First-principles data

With vdW-DF2, we obtain for CuRhCe2Ge4 (space group Amm2, #38) (remark: doubtful: it includes the strain energy of another functional's geometry) a formation energy per atom of -0.43 eV atom⁻¹. Calculations on In5AgCu3 (space group I-4m2, #119) with PET-OMAD-S (machine-learned potential) yield a formation energy per atom of 0.02 eV atom⁻¹. Calculations on In2AuAsS2 (space group I-4m2, #119) with optB88-vdW yield a formation energy per atom of -0.31 eV atom⁻¹. With DFT (PBEsol), we obtain for NiCo3Zr2Si4 (space group P-4m2, #115) a formation energy per atom of -0.88 eV atom⁻¹. Calculations on ZnNi2RhSc4 (space group R-3m, #166) with r2SCAN meta-GGA yield a formation energy per atom of -0.60 eV atom⁻¹. Calculations on In2AgAu8 (space group C2/m, #12) with PET-OMAD-S (machine-learned potential) yield a formation energy per atom of -0.08 eV atom⁻¹. Calculations on MnFe11Ag4Pd2Ni2 (space group I4mm) with r2SCAN meta-GGA yield a formation energy per atom of 0.13 eV atom⁻¹. Calculations on Ni5Pt2Co (space group I4/mmm, #139) with r2SCAN meta-GGA yield a formation energy per atom of -0.05 eV atom⁻¹. With r2SCAN meta-GGA, we obtain for MgZn7Se8 (space group I-42m) a formation energy per atom of -0.92 eV atom⁻¹. With DFT (PBEsol), we obtain for NdNi4Cu (space group Cmmm) a formation energy per atom of -0.24 eV atom⁻¹. Calculations on Cu5Ag2 (space group I4/mmm, #139) (input symmetry Immm) with vdW-DF-C09 (remark: doubtful: it includes the strain energy of another functional's geometry) yield a formation energy per atom of 0.06 eV atom⁻¹. With HSE06 hybrid DFT, we obtain for In2Ag3 (space group P-3m1, #164) a formation energy per atom of -0.03 eV atom⁻¹. With SevenNet-0 (machine-learned potential), we obtain for HfAc2N2Se2 (space group I4/mmm, #139) a formation energy per atom of -1.85 eV atom⁻¹. Calculations on BiAuNi2 (space group F-43m, #216) with r2SCAN meta-GGA yield a formation energy per atom of 0.40 eV atom⁻¹. Calculations on W3Ni (space group Pm-3n) with DFT-LDA (remark: doubtful: it includes the strain energy of another functional's geometry) yield a formation energy per atom of 0.13 eV atom⁻¹. Calculations on Na3PSe4 (space group Pmn21, #31) with AM05 yield a formation energy per atom of -0.71 eV atom⁻¹. With BLYP, we obtain for SnCdP2 (space group P-4m2, #115) a formation energy per atom of -0.13 eV atom⁻¹. As measured, SnCdP2 (I-42d) has a formation enthalpy of -89.8 kJ/mol. Calculations on Pd18Ta2Cd3Mg (space group I4mm, #107) with r2SCAN meta-GGA yield a formation energy per atom of -0.43 eV atom⁻¹. With LAK, we obtain for BaCdH4F8 (space group F222) (remark: doubtful: it includes the strain energy of another functional's geometry) a formation energy per atom of -2.47 eV atom⁻¹. Calculations on MgSr3O (space group Pm-3m, #221) with DFT (PBEsol) yield a formation energy per atom of -1.10 eV atom⁻¹. With HSE06 hybrid DFT, we obtain for BiAuLi2 (space group Cmcm, #63) (remark: doubtful: it includes the strain energy of another functional's geometry) a formation energy per atom of -0.46 eV atom⁻¹. With DFT (PBEsol), we obtain for ZnPt5Si (space group P4/mmm, #123) a formation energy per atom of -0.48 eV atom⁻¹. Calculations on TiP2O6F2 (space group P-3) with rev-vdW-DF2 yield a formation energy per atom of -2.70 eV atom⁻¹. With DFT (PBEsol), we obtain for TiScNO2 (space group Imma, #74) a formation energy per atom of -2.61 eV atom⁻¹. Calculations on Ga3BP4 (space group Amm2, #38) with HSE06 hybrid DFT yield a formation energy per atom of -0.32 eV atom⁻¹. Calculations on PbTlI3 (space group Pnma, #62) with DFT (PBEsol) yield a formation energy per atom of -0.80 eV atom⁻¹. With DFT (PBEsol), we obtain for ZnBa2TeO6 (space group R-3m, #166) a formation energy per atom of -2.11 eV atom⁻¹. With PET-OMAD-S (machine-learned potential), we obtain for CsAgC2 (space group P42/mmc) a formation energy per atom of 0.43 eV atom⁻¹. Calculations on InNiTlF6 (space group P312, #149) with optB88-vdW yield a formation energy per atom of -2.33 eV atom⁻¹. Calculations on Zn2MoO5 (space group C2) with DFT (PBEsol) yield a formation energy per atom of -1.62 eV atom⁻¹. With DFT (PBEsol), we obtain for Zn5S2Se2Te (space group R3m) a formation energy per atom of -0.40 eV atom⁻¹. Calculations on Hg2ZnS3 (space group Cc, #9) with DFT (PBEsol) yield a formation energy per atom of -0.38 eV atom⁻¹.